Computed values

formula & symmetry & theory & result \\
\hline
F$_6$InSc & R$\bar{3}$, #148 & PBEsol & highest zone-centre vibration of the computed cell 619.0 cm⁻¹; energy of mixing from InF3 and ScF3 in the R-3c structure 1.471 meV/atom \\
In₂GaAlN₄ & Pm & GFN1-xTB (tight binding) & highest zone-centre vibration of the computed cell 495.8 cm⁻¹; energy of mixing from Ga3AlN4 and In3AlN4 in the Pm structure -60.08 meV/atom \\
ordered Si$_{0.625}$Ge$_{0.375}$ & P$\bar{4}$3m, #215 & PBE & highest zone-centre vibration of the computed cell 455.7 cm⁻¹ \\
CdNi$_4$O$_8$Zn & F$\bar{4}$3m, #216 & MACE-MPA-0 (machine-learned potential) & highest zone-centre vibration of the computed cell 607.8 cm⁻¹ \\
AgSe$_3$ & Im$\bar{3}$m, #229 & PBEsol & highest zone-centre vibration of the computed cell 161.0 cm⁻¹ \\
ClCs$_6$IO$_2$ & P$\bar{6}$m2, #187 & LDA & highest zone-centre vibration of the computed cell 353.6 cm⁻¹ \\
Cs2FCl & P4/mbm & PBEsol & highest zone-centre vibration of the computed cell 214.4 cm⁻¹ \\
Na₂K₂AsCl & Pmn2₁ & PET-OMat-S (machine-learned potential) & highest zone-centre vibration of the computed cell 186.7 cm⁻¹ \\
B$_2$PSb & P$\bar{4}$m2, #115 & PBE+D4 & highest zone-centre vibration of the computed cell 734.2 cm⁻¹; energy of mixing from BP and BSb in the F-43m structure 141.8 meV/atom \\
O$_6$Sr$_2$TiZr & Fm$\bar{3}$m, #225 & PBE & highest zone-centre vibration of the computed cell 813.7 cm⁻¹ \\
ZnCd3O4 & Pm-3m & SevenNet-l3i5 (machine-learned potential) & highest zone-centre vibration of the computed cell 404.8 cm⁻¹ \\
GaSb & - & PBEsol+D3(BJ) & highest zone-centre vibration of the computed cell 234.3 cm⁻¹ \\
Cd$_2$S$_3$Zn & Cmc2$_1$, #36 & PBE & highest zone-centre vibration of the computed cell 298.9 cm⁻¹; energy of mixing from CdS and ZnS in the P63mc structure 3.987 meV/atom \\
In2SbAs & P-4m2 & PET-OMAD-S (machine-learned potential) & highest zone-centre vibration of the computed cell 198.6 cm⁻¹; energy of mixing from InSb and InAs in the F-43m structure 17.16 meV/atom \\
Ba$_2$O$_9$PbTi$_3$ & P3m1, #156 & PBE & highest zone-centre vibration of the computed cell 758.8 cm⁻¹ \\
HfO$_2$ & P4$_2$/nmc, #137 & PBE & highest zone-centre vibration of the computed cell 703.9 cm⁻¹ \\
Al$_2$Ga$_4$N$_3$Sb$_3$ & Pm, #6 & PET-MAD-S 1.6 (machine-learned potential) & highest zone-centre vibration of the computed cell 730.7 cm⁻¹ \\
AgCl$_2$Li & P4/mmm, #123 & PBEsol & highest zone-centre vibration of the computed cell 211.7 cm⁻¹; energy of mixing from LiCl and AgCl in the Fm-3m structure 26.86 meV/atom \\
GeN$_2$OSi & P2$_1$, #4 & MACE-MPA-0 (machine-learned potential) & highest zone-centre vibration of the computed cell 927.1 cm⁻¹; energy of mixing from Si2N2O and Ge2N2O in the Cmc21 structure 0.819 meV/atom \\
AgAlF$_5$K & Pmmm, #47 & PBE & highest zone-centre vibration of the computed cell 614.1 cm⁻¹ \\
Sn2GeSi3C6 & P-62m & LDA & highest zone-centre vibration of the computed cell 1039 cm⁻¹ \\
SrPbHfTiO6 & I-4 & LDA & highest zone-centre vibration of the computed cell 831.9 cm⁻¹ \\
ordered PbSe$_{0.25}$S$_{0.75}$ & Pm$\bar{3}$m, #221 & PBEsol & highest zone-centre vibration of the computed cell 108.5 cm⁻¹; energy of mixing from PbS and PbSe in the Fm-3m structure 10.09 meV/atom \\
ordered Au$_5$Sb$_{0.5}$As$_{0.5}$ & R32, #155 & PET-OMAD-S (machine-learned potential) & highest zone-centre vibration of the computed cell 138.5 cm⁻¹ \\
Al3GaN4 & P-43m & PBE & highest zone-centre vibration of the computed cell 691.8 cm⁻¹; energy of mixing from AlN and GaN in the F-43m structure 1.281 meV/atom \\
GeO$_8$Ti$_3$ & P2, #3 & PBEsol & highest zone-centre vibration of the computed cell 793.6 cm⁻¹; energy of mixing from GeO2 and TiO2 in the Pbcn structure 8.003 meV/atom \\
AlGaO$_3$ & R3c, #161 & r2SCAN & highest zone-centre vibration of the computed cell 728.7 cm⁻¹; energy of mixing from Al2O3 and Ga2O3 in the R-3c structure 5.397 meV/atom \\
C$_6$Ge$_2$Si$_3$Sn & P$\bar{6}$2m, #189 & GFN1-xTB (tight binding) & highest zone-centre vibration of the computed cell 1021 cm⁻¹ \\
BeTe & F-43m & PBEsol & highest zone-centre vibration of the computed cell 509.6 cm⁻¹ \\
wulfenite (PbMoO4) & I41/a & PET-OMat-S (machine-learned potential) & highest zone-centre vibration of the computed cell 805.2 cm⁻¹ \\
CuAu-ordered Al$_{0.5}$Ga$_{0.5}$As & - & GFN1-xTB (tight binding) & highest zone-centre vibration of the computed cell 328.4 cm⁻¹; energy of mixing from GaAs and AlAs in the F-43m structure -30.22 meV/atom \\
LiBiS2 & R-3m & PBE & highest zone-centre vibration of the computed cell 256.5 cm⁻¹ \\